Simulation summary

| crystal | space group | case | functional | remark | result |
|---|---|---|---|---|---|
| ordered PbS₀.₅Se₀.₅ | P4mm, tetragonal | - | DFT (r2SCAN) | doubtful: it includes the strain energy of another functional's geometry | formation energy -0.67 eV atom⁻¹ |
| CeAu₄Si₂ | Cmmm, orthorhombic | +3% biaxial strain in the (100) plane, other dimensions held | DFT-PBE | - | mean nearest-neighbor separation 2.625 Å; smallest first-neighbour distance of silicon 2.415 Å; maximum first-shell bond length around silicon 2.580 Å |
| Ru3Ni | P-6m2 | +1% biaxial strain in the (0001) plane | WC | - | average DOS within approximately ±0.2 eV of the Fermi level 0.987 states/eV per atom; mean carrier speed at the Fermi energy 4.111 10⁵ m/s; strain energy 5.056 meV/atom; average in-plane normal stress (+ tensile, − compressive) 6.063 GPa |
| ordered Mg₀.₅Zn₀.₅O | P3m1, trigonal | -3% biaxial strain in the (10-10) plane | DFT-PBEsol | - | cell volume per atom 9.2 Å³ per atom |